First-principles data

r2SCAN+rVV10 gives AlInMnSe$_{4}$ (space group No. 82) a shear modulus of 17.5 GPa, a Young's modulus of 45.4 GPa, a Poisson ratio of 0.29, a density of 4.60 g/cm³, a hydrostatic bulk modulus of 36.5 GPa and a universal anisotropy index of 1.3. r2SCAN gives Sn$_{4}$Ti$_{6}$Y (space group No. 166) a shear modulus of 54.5 GPa, a Young's modulus of 139 GPa, a Poisson ratio of 0.27, a density of 6.34 g/cm³, a hydrostatic bulk modulus of 100 GPa and a universal anisotropy index of 0.74. r2SCAN+rVV10 gives ordered CdSe$_{0.8}$S$_{0.2}$ (space group No. 156) a shear modulus of 14.3 GPa, a Young's modulus of 39.5 GPa, a Poisson ratio of 0.38, a density of 5.45 g/cm³, a hydrostatic bulk modulus of 55.4 GPa and a universal anisotropy index of 0.23. r2SCAN predicts that EuO$_{2}$Rb (space group No. 166) has a shear modulus of 42.9 GPa, a Young's modulus of 109 GPa, a Poisson ratio of 0.27, a density of 6.22 g/cm³, a hydrostatic bulk modulus of 77.2 GPa and a universal anisotropy index of 0.66. r2SCAN predicts that Ge$_{4}$MgRu (space group No. 140) has a shear modulus of 75.1 GPa, a Young's modulus of 178 GPa, a Poisson ratio of 0.18, a density of 6.80 g/cm³, a hydrostatic bulk modulus of 90.3 GPa and a universal anisotropy index of 0.24. r2SCAN gives BaGa$_{3}$Ir$_{2}$ (space group No. 63) a shear modulus of 51.6 GPa, a Young's modulus of 134 GPa, a Poisson ratio of 0.30, a density of 10.3 g/cm³, a hydrostatic bulk modulus of 111 GPa and a universal anisotropy index of 0.66. r2SCAN gives BPt$_{4}$Y (space group No. 191) a shear modulus of 70.1 GPa, a Young's modulus of 188 GPa, a Poisson ratio of 0.35, a density of 15.1 g/cm³, a hydrostatic bulk modulus of 203 GPa and a universal anisotropy index of 0.50. r2SCAN+U gives F$_{7}$K$_{2}$Mn$_{2}$Rb (space group No. 139) a shear modulus of 25.3 GPa, a Young's modulus of 65.8 GPa, a Poisson ratio of 0.30, a density of 3.52 g/cm³, a hydrostatic bulk modulus of 55.3 GPa and a universal anisotropy index of 0.32. r2SCAN gives Ge$_{6}$Mo$_{2}$Nb (space group No. 21) a shear modulus of 120 GPa, a Young's modulus of 290 GPa, a Poisson ratio of 0.21, a density of 8.63 g/cm³, a hydrostatic bulk modulus of 166 GPa and a universal anisotropy index of 0.05. r2SCAN+rVV10 gives BiPu (space group No. 225) a shear modulus of 25.2 GPa, a Young's modulus of 65.0 GPa, a Poisson ratio of 0.29, a density of 11.2 g/cm³, a hydrostatic bulk modulus of 51.8 GPa and a universal anisotropy index of 4.3. In the lab, it shows a density of 11.62 g/cm³ (fcc) and a bulk modulus of 61 GPa (NaCl type). r2SCAN predicts that GaPdPt$_{2}$ (space group No. 123) has a shear modulus of 65.9 GPa, a Young's modulus of 179 GPa, a Poisson ratio of 0.36, a density of 15.9 g/cm³, a hydrostatic bulk modulus of 217 GPa and a universal anisotropy index of 0.37. r2SCAN+rVV10 gives Bi$_{2}$Ga$_{2}$Sn (space group No. 139) a shear modulus of 12.3 GPa, a Young's modulus of 34.4 GPa, a Poisson ratio of 0.40, a density of 8.72 g/cm³, a hydrostatic bulk modulus of 54.8 GPa and a universal anisotropy index of 0.68. r2SCAN gives BaGe$_{2}$Pt$_{5}$ (space group No. 71) a shear modulus of 56.6 GPa, a Young's modulus of 150 GPa, a Poisson ratio of 0.33, a density of 14.2 g/cm³, a hydrostatic bulk modulus of 142 GPa and a universal anisotropy index of 0.51. r2SCAN predicts that Mg$_{3}$Nb$_{2}$O$_{8}$ (space group No. 12) has a shear modulus of 56.9 GPa, a Young's modulus of 147 GPa, a Poisson ratio of 0.29, a density of 4.19 g/cm³, a hydrostatic bulk modulus of 115 GPa and a universal anisotropy index of 0.83. r2SCAN gives La$_{2}$O$_{9}$Si$_{3}$ (space group No. 176) a shear modulus of 31.9 GPa, a Young's modulus of 81.2 GPa, a Poisson ratio of 0.27, a density of 4.15 g/cm³, a hydrostatic bulk modulus of 59.6 GPa and a universal anisotropy index of 0.17. r2SCAN predicts that K2HAsO4·6H2O (space group Cc) has a shear modulus of 8.7 GPa, a Young's modulus of 23.3 GPa, a Poisson ratio of 0.34, a density of 2.00 g/cm³, a hydrostatic bulk modulus of 24.5 GPa and a universal anisotropy index of 0.24. r2SCAN+rVV10 predicts that CH$_{4}$LiN$_{3}$ (space group No. 14) has a shear modulus of 18.3 GPa, a Young's modulus of 46.4 GPa, a Poisson ratio of 0.27, a density of 1.54 g/cm³, a hydrostatic bulk modulus of 32.6 GPa and a universal anisotropy index of 0.96. r2SCAN predicts that CuOSbY (space group No. 129) has a shear modulus of 35.5 GPa, a Young's modulus of 93.0 GPa, a Poisson ratio of 0.31, a density of 6.46 g/cm³, a hydrostatic bulk modulus of 80.7 GPa and a universal anisotropy index of 0.33. r2SCAN gives G-phase Co$_{16}$Hf$_{6}$Si$_{7}$ a shear modulus of 128 GPa, a Young's modulus of 319 GPa, a Poisson ratio of 0.24, a density of 10.2 g/cm³, a hydrostatic bulk modulus of 207 GPa and a universal anisotropy index of 0.02. r2SCAN gives Al$_{5}$Mo (space group No. 150) a shear modulus of 101 GPa, a Young's modulus of 242 GPa, a Poisson ratio of 0.20, a density of 4.22 g/cm³, a hydrostatic bulk modulus of 132 GPa and a universal anisotropy index of 0.05. Measurements on Al5Mo (phase not stated) find a density of 3.981 g/cm³ (X-ray). r2SCAN+rVV10 gives C15H10AgN5O4 (space group P21) a shear modulus of 5.2 GPa, a Young's modulus of 14.2 GPa, a Poisson ratio of 0.36, a density of 1.97 g/cm³, a hydrostatic bulk modulus of 16.0 GPa and a universal anisotropy index of 1.5. r2SCAN+rVV10 gives ordered Ba$_{0.5}$Sr$_{0.5}$AuSb (space group No. 164) a shear modulus of 32.7 GPa, a Young's modulus of 82.0 GPa, a Poisson ratio of 0.25, a density of 8.21 g/cm³, a hydrostatic bulk modulus of 50.8 GPa and a universal anisotropy index of 0.50. r2SCAN predicts that Sr3Au4In4 (space group Immm) has a shear modulus of 22.9 GPa, a Young's modulus of 60.9 GPa, a Poisson ratio of 0.33, a density of 8.93 g/cm³, a hydrostatic bulk modulus of 60.1 GPa and a universal anisotropy index of 1.1. r2SCAN gives MgFePd6 (space group P4/mmm) a shear modulus of 52.6 GPa, a Young's modulus of 142 GPa, a Poisson ratio of 0.35, a density of 10.1 g/cm³, a hydrostatic bulk modulus of 161 GPa and a universal anisotropy index of 1.5. r2SCAN predicts that MnPt$_{2}$ (space group No. 63) has a shear modulus of 79.9 GPa, a Young's modulus of 212 GPa, a Poisson ratio of 0.32, a density of 16.5 g/cm³, a hydrostatic bulk modulus of 201 GPa and a universal anisotropy index of 0.63. r2SCAN gives Hf2PtZn (space group Amm2) a shear modulus of 57.9 GPa, a Young's modulus of 154 GPa, a Poisson ratio of 0.33, a density of 13.9 g/cm³, a hydrostatic bulk modulus of 151 GPa and a universal anisotropy index of 2.3. r2SCAN+U predicts that Ni$_{2}$O$_{10}$P$_{3}$ (space group No. 11) has a shear modulus of 54.4 GPa, a Young's modulus of 139 GPa, a Poisson ratio of 0.27, a density of 3.63 g/cm³, a hydrostatic bulk modulus of 100 GPa and a universal anisotropy index of 0.67. r2SCAN gives Li2Sb (space group P-62c) a shear modulus of 24.9 GPa, a Young's modulus of 59.4 GPa, a Poisson ratio of 0.19, a density of 3.80 g/cm³, a hydrostatic bulk modulus of 32.1 GPa and a universal anisotropy index of 0.93. As measured, Li2Sb (P-62c) has a density of 3.79 g/cm³ (Mg2Ga type, directly measured density). r2SCAN gives Co$_{2}$Pt$_{5}$Rh$_{5}$ (space group No. 12) a shear modulus of 113 GPa, a Young's modulus of 294 GPa, a Poisson ratio of 0.30, a density of 15.8 g/cm³, a hydrostatic bulk modulus of 244 GPa and a universal anisotropy index of 0.43. r2SCAN+rVV10 predicts that MnGeS3 (space group P21/c) has a shear modulus of 11.8 GPa, a Young's modulus of 29.6 GPa, a Poisson ratio of 0.26, a density of 3.11 g/cm³, a hydrostatic bulk modulus of 15.9 GPa and a universal anisotropy index of 4.0. r2SCAN gives Y12Rh6Sn (space group Im-3) a shear modulus of 34.5 GPa, a Young's modulus of 88.2 GPa, a Poisson ratio of 0.28, a density of 6.17 g/cm³, a hydrostatic bulk modulus of 66.1 GPa and a universal anisotropy index of 0.01. r2SCAN predicts that AlLa$_{2}$Sc (space group No. 11) has a shear modulus of 22.8 GPa, a Young's modulus of 57.9 GPa, a Poisson ratio of 0.27, a density of 5.10 g/cm³, a hydrostatic bulk modulus of 41.4 GPa and a universal anisotropy index of 0.34.